First-principles data

* intermetallic TaW2 (Fmmm): GGA-PBEsol electronic density of states near the Fermi level (within about 0.2 eV) 0.441 states/eV per atom, Fermi-surface average of vF 7.976 10⁵ m/s
* W3ReS2Se6 (P3m1): PBE+D3(BJ) ΔEf -0.54 eV/atom
* Sr2ZrTiO6 (strontium zirconium titanium oxide) (I4/m): r²SCAN energy difference ΔE with respect to the Amm2 phase -26.20 meV per atom
* Pt5PdGe2Si (Amm2), under uniaxial strain of +3% in the [010] direction: r²SCAN d_max from Pt to its first coordination shell 2.978 angstrom, average strain perpendicular to the loading direction -1.190 %